Simulation summary

| compound | space group | case | method | remark | result |
|---|---|---|---|---|---|
| InAl4Sb5 | #44 | - | derived from G0W0@r2SCAN | - | computed absolute offset of the G₀W₀ energy gap Eg from 0.95 eV 0.74 eV |
| Rb2AgInBr6 | Fm-3m | - | r2SCAN+rVV10 | - | mh* along the heaviest direction 0.62 m0; separation ΔE between the top valence band and the next lower band at the hole band edge 0.00 eV; minimum energy separation to the next conduction band for states near the CBM 3.67 eV; minimum splitting between the top two valence bands near the VBM 0.00 eV; highest conduction- or valence-band effective mass m* in any direction 0.62 m0; heavier of the conduction- and valence-band DOS masses 3.87 m0 |
| Hf3Pd4Bi4 | #38 | - | r2SCAN | - | atomic volume 24.1 Å3/atom |
| Bi2I5Cl | #8 | - | r2SCAN with spin-orbit coupling | - | Rashba coupling strength αR at the bottom of the conduction band in r2SCAN 0.09 eV Å; single-axis share of the spin texture at the conduction band minimum in r²SCAN 96 %; overall weight of one spin axis in the CB-edge spin texture with the r2SCAN meta-GGA 77 %; valley splitting energy at the top of the valence band with the r2SCAN meta-GGA 0.000 meV |
| RbAuP | #129 | - | r2SCAN+rVV10 | - | atomic volume 32.0 Å3/atom |
| Ga4As3SCl | #31 | temperature: 300, bands: hse06, carriers: electrons, doping: 19 | strained cells' levels (r2SCAN, without spin-orbit coupling) | - | electron deformation potential 4.1 eV |
| La3AgGeS7 | #173 | - | r2SCAN, of the electrons alone, at long wavelengths | - | optical index n 2.590; birefringence δ 0.006 |
| CuScS2 | #156 | temperature: 300 | r2SCAN+rVV10 | - | highest principal lattice thermal conductivity (LTC) at 300 K from an r2SCAN phonon BTE calculation 5.48 W/m·K; worst-direction phonon thermal conductivity kph at 300 K (Boltzmann transport, r2SCAN) 3.85 W/m·K; max-to-min anisotropy ratio of the phonon thermal conductivity at 300 K from r²SCAN BTE calculations 1.42; isotropic average of the lattice thermal conductivity tensor at 300 K without isotopic disorder (phonon Boltzmann equation, r2SCAN meta-GGA) 4.96 W/m·K; mean relative phonon linewidth at 300 K (BTE, r2SCAN) 2.8 %; off-diagonal share of the lattice thermal conductivity at 300 K from r2SCAN Boltzmann transport 3 % |
| BaIn4P | #63 | - | r2SCAN, from the optical spectrum | - | free-carrier plasma energy 4.71 eV |
| SrAu2O4 | #88 | - | HSE06 | - | computed min. direct gap 3.27 eV |
| ScTaO4 | Cmmm | - | PBEsol | - | atomic volume 11.8 Å3/atom |
| NaBaAu4 | #216 | - | r2SCAN | - | atomic volume 22.6 Å3/atom |
| NaCaI3 | #161 | - | r2SCAN+rVV10 | - | computed min. direct gap 4.72 eV |
| ThRh3 | Pm-3m | - | phonons alone in PBEsol, at 300 K | - | electron MFP at 300 K 7.6 nm |
| CsYTe2 | #156 | - | HSE06 | - | computed VBM–CBM gap 1.97 eV |
| beta-Ca2SiO4 | #14 | - | r2SCAN | without LO-TO splitting | ω_max(Γ) 992 cm-1 |